Computed values

Compound  Symmetry  Method  Mean interband ε2 from 800 to 2500 nm
Y8Bi3SbTe4  R-3m  r2SCAN+rVV10  1.3